Simulation summary

| crystal | space group | method | cell volume per atom [A^3/atom] |
|---|---|---|---|
| ZnPt3O4 | P-43n, No. 218 | r²SCAN | 12 |
| IrSiP | Pmn2_1, No. 31 | r²SCAN | 15 |
| AgGaSnSiP4 | P-42c, No. 112 | r²SCAN | 21 |
| RbUSbO6 | P4_1, No. 76 | r²SCAN | 17 |
| Tc | P6_3/mmc, No. 194 | r²SCAN | 14 |
| ScSbSe3 | P6_3/m, No. 176 | r²SCAN+rVV10 | 30 |
| Rb2Ba2O | P6_3/mmc, No. 194 | r²SCAN | 50 |
| Li5Cu4V3S12 | P222, No. 16 | HSE06 | 23 |